{"compound": "Sc4PdCu2In", "space_group": "#166", "method": "r2SCAN", "hyperbolic spectral bandwidth Δ(ħω) [eV]": 0.00, "interband ε_2 averaged over 800–2500 nm": 22}
{"compound": "Ba3CdSb2O9", "space_group": "#164", "method": "r2SCAN", "m_e* (∥ ab) [m0]": 0.21, "effective electron mass in the c direction [m0]": 0.24}
{"compound": "Fr2Pd2AuAs2", "space_group": "#12", "method": "r²SCAN+rVV10", "closest Pd–As contact distance [Å]": 2.44, "closest Au–As contact distance [Å]": 2.47, "closest Fr–Au contact distance [Å]": 3.49}
{"compound": "Pd5InBi", "space_group": "#123", "method": "r2SCAN", "mean Pd Bader volume [Å³]": 17.8, "mean In Bader volume [Å³]": 14.6, "mean Bi Bader volume [Å³]": 22.0}
{"compound": "Ga4GeSb2Se", "space_group": "I-42m", "method": "r²SCAN+rVV10", "energy separation between the two highest valence bands [eV]": 0.00}
{"compound": "SrGaGe3", "space_group": "#11", "method": "r2SCAN", "cell volume per atom [A^3/atom]": 23.9}
{"compound": "C26H36Cd2N2Se6", "space_group": "#2", "method": "r²SCAN+rVV10 shifted to the HSE06 gap", "589 nm refractive index along an indicatrix axis inclined at 51° to b": 1.81, "refractive index at 589 nm in a direction 25° from the a axis": 2.01, "n(589 nm) at 15° from c": 2.08}
{"compound": "PuOsB4", "space_group": "Pbam", "method": "r2SCAN", "density of states at the Fermi level [per eV per atom]": 0.30}
{"compound": "Rb6TcF12", "space_group": "#2", "method": "HSE06", "calculated energy gap for one spin direction [eV]": 2.18}
{"compound": "Rb4Au7Sn2", "space_group": "#166", "method": "r2SCAN", "bare conduction-electron plasma energy E_p [eV]": 2.43, "smallest principal Drude plasma energy ħω_p [eV]": 2.14, "absorptance averaged over the solar spectrum in the opaque limit [%]": 58, "VLT (10 nm film) [%]": 37, "hyperbolic spectral bandwidth Δ(ħω) [eV]": 0.00, "interband ε_2 averaged over 800–2500 nm": 12}
{"compound": "SrRh6Si4", "space_group": "#187", "method": "r2SCAN", "mean Sr Bader volume [Å³]": 15.7, "mean Rh Bader volume [Å³]": 16.8, "mean Si Bader volume [Å³]": 11.3}
{"compound": "Sm2Te4O11", "space_group": "#15", "method": "r2SCAN", "electron effective mass in a direction tilted 14 degrees from the c axis [m0]": 1.1, "electron effective mass along the b axis [m0]": 3.0, "effective mass of electrons at an angle of 14° to the normal of the (100) plane [m0]": 3.9}
{"compound": "MgPtGa2", "space_group": "#63", "method": "r2SCAN", "λ_dip (reflectance) [nm]": 490, "reflectance at the dip [%]": 49}
{"compound": "vanadium(III) oxyfluoride (VOF)", "space_group": "#14", "method": "r²SCAN+U", "magnetic moment per atom [μB/atom]": 0.67}
{"compound": "YIr2Si4", "space_group": "#62", "method": "r2SCAN", "closest Ir–Si contact distance [Å]": 2.44, "closest Y–Si contact distance [Å]": 2.85}
{"compound": "Ti5Nb5Ge6", "space_group": "Amm2", "method": "r2SCAN", "reflectivity at 450 nm [%]": 49, "reflectivity at 550 nm [%]": 52, "reflectivity at 633 nm [%]": 53, "reflectivity at 650 nm [%]": 54}
{"compound": "Hf6CoAs2", "space_group": "#189", "method": "r2SCAN", "real part of the dielectric constant at a wavelength of 633 nm": -1.0, "imaginary permittivity ε″ at 633 nm": 23}
{"compound": "Co2Ni3Pt3", "space_group": "Immm", "method": "r2SCAN", "closest Co–Ni contact distance [Å]": 2.53, "closest Co–Pt contact distance [Å]": 2.54, "closest Ni–Pt contact distance [Å]": 2.59}
{"compound": "YPtSn4", "space_group": "Cmcm", "system": "119Sn Mössbauer spectrum", "method": "r2SCAN", "mean IS (vs. CaSnO3 or SnO2) [mm/s]": 2.19}
{"compound": "Y2MgIr2", "space_group": "#15", "method": "r2SCAN", "mean Y Bader volume [Å³]": 16.1, "mean Mg Bader volume [Å³]": 7.3, "mean Ir Bader volume [Å³]": 33.3}
{"compound": "La2ZnS4", "space_group": "#62", "method": "r²SCAN+rVV10", "energy separation between the two highest valence bands [eV]": 0.00}
{"compound": "La6Au2ON", "space_group": "#14", "method": "r²SCAN+rVV10", "ħω_p [eV]": 2.15, "rms band velocity at the Fermi level [×10⁵ m/s]": 2.64, "product of electrical resistivity ρ and carrier mean free path λ [×10⁻¹⁶ Ω m²]": 31.4, "minimum plasma frequency [eV]": 2.04, "largest principal plasma frequency [eV]": 2.24, "ρλ along the most favorable axis [×10⁻¹⁶ Ω m²]": 28.3}
{"compound": "Hf3RhIr2", "space_group": "P4/mmm", "method": "r2SCAN", "electric field gradient V_zz at Rh [×10²¹ V/m²]": -2.99, "EFG asymmetry parameter η at the Rh site": 0.00}
{"compound": "ScTi2Al2", "space_group": "#127", "method": "r2SCAN", "Sc 3d contribution to N(E_F) in states per eV per Sc atom": 1.16, "Ti 3d contribution to N(E_F) in states per eV per Ti atom": 1.92, "Al 3p contribution to N(E_F) in states per eV per Al atom": 0.18}
{"compound": "BaTaSbS6", "space_group": "#149", "method": "r²SCAN+rVV10", "calculated smallest same-k valence-to-conduction gap with SOC [eV]": 0.57}
{"compound": "Ca5Zn2Ga", "space_group": "I4/mcm", "method": "r2SCAN", "nearest-neighbour Zn–Zn distance [Å]": 2.41, "closest Ca–Zn contact distance [Å]": 3.11, "closest Ca–Ga contact distance [Å]": 3.24}
{"compound": "Sr2La3Si7", "space_group": "#189", "method": "r2SCAN", "ħω_p [eV]": 2.09, "rms band velocity at the Fermi level [×10⁵ m/s]": 3.40, "product of electrical resistivity ρ and carrier mean free path λ [×10⁻¹⁶ Ω m²]": 43.2, "minimum plasma frequency [eV]": 1.24, "largest principal plasma frequency [eV]": 3.17, "ρλ along the most favorable axis [×10⁻¹⁶ Ω m²]": 18.4}
{"compound": "Ba4Sb2O", "space_group": "#107", "system": "121Sb Mössbauer spectrum", "method": "r²SCAN+rVV10", "average isomer shift relative to InSb [mm/s]": 1.28}
{"compound": "LaTcRhSi2", "space_group": "#119", "method": "r2SCAN", "lightness in the CIE L*a*b* color space": 76, "color coordinate a*": -1, "CIE 1976 b* coordinate": 7, "C* (CIELAB color)": 7}
{"compound": "AgPt(PO4)2", "space_group": "#2", "method": "r2SCAN", "magnetic polarization J [T]": 0.074, "Fermi-level spin polarization [%]": -94}
{"compound": "Cs2Li2SiS4", "space_group": "#2", "method": "r²SCAN+rVV10 shifted to the HSE06 gap", "589 nm refractive index along an indicatrix axis inclined at 9° to b": 1.98, "refractive index at 589 nm in a direction 8° from the a axis": 2.01, "principal refractive index at 589 nm (axis nearly normal to the ab plane)": 2.01}
{"compound": "Ti2PtCuGa2", "space_group": "#187", "method": "r2SCAN", "Ti local moment [μB]": 0.63, "Pt local moment [μB]": 0.04, "Cu local moment [μB]": 0.05}